DFT results

Within PET-MAD-S 1.6 (machine-learned potential), Nb2Co3Al3 (P4mm) (+2.25% uniaxial strain along [110]) is found to have an energy difference ΔE with respect to the unstrained lattice of 5.688 meV/atom and a uniaxial stress (tension positive) of 5.735 GPa.